Task: estimate the PBEsol result for Ba2Y2Ag2SeS5 [Cm] (remark: without LO-TO splitting).
Answer: highest zone-center phonon frequency 283 cm-1

Task: estimate the CHGNet 0.3.0+D3(BJ) (machine-learned potential) result for HfZr4S3Se7 [P3m1] (remark: without LO-TO splitting).
Answer: highest zone-center phonon frequency 295 cm-1

Q: What does LDA give for In5P4Sb [I-4m2] (-3% (001) biaxial strain) (remark: without LO-TO splitting)?
A: The highest zone-center phonon frequency is 344 cm-1.

Q: What does N12 give for TaSi2C3 [P3m1] (remark: without LO-TO splitting)?
A: The highest zone-center phonon frequency is 801 cm-1.

Q: What does PBEsol give for tungsten mononitride (WN) [P6_3mc] (remark: without LO-TO splitting)?
A: The highest zone-center phonon frequency is 644 cm-1.

Q: What does r2SCAN give for Co3Al [Fm-3m] (remark: without LO-TO splitting)?
A: The highest zone-center phonon frequency is 361 cm-1.

Q: What does PET-MAD-S 1.6 (machine-learned potential) give for MgLaAg2Ga2 [P-3m1] (remark: without LO-TO splitting)?
A: The highest zone-center phonon frequency is 205 cm-1.

Task: estimate the r2SCAN result for dihafnium silicide (Hf2Si) [I4/mcm] (remark: without LO-TO splitting).
Answer: highest zone-center phonon frequency 349 cm-1